## AlGa₂InAs₄ (space group P4̄2m)
HSEsol results
calculated Eg (direct): 1.367 eV

## CTe₂ (space group Cmce), at 0.5 GPa
r2SCAN+D3(BJ) results
lattice parameter a: 6.809 Å
b lattice parameter: 6.207 Å
lattice parameter c: 9.147 Å
density: 4.591 g/cm³
average distance from each atom to its closest neighbor: 1.907 Å
first-shell ⟨d⟩ at the Te site: 1.907 Å